formula & symmetry & method & remark & ΔE_mix vs. P4/mmm Ti₃WCo₂ and P4/mmm Nb₃WCo₂ [meV atom⁻¹] \\
\hline
Co₂WNb₂Ti & I4mm & HSE & doubtful: it includes the strain energy of another functional's geometry & 287.2 \\